Computed values

At the PBEsol ΔSCF on r2SCAN+rVV10 geometries level, a surface Cu atom (bonded to 9 Cu, and to O of the adsorbate; 0.1 Å above the adsorbate-free surface's top heavy atom; one of 2 alike) beside intact adsorbed HCHO on adsorbate-free Cu (111) facet (coverage 1.14 per nm²) shows a core-level Cu 2p3/2 binding energy (from the Fermi level, calibrated to one measured line) of 932.44 eV and a core-level Cu 2p3/2 binding-energy shift (relative to the substrate's own line) of -0.37 eV.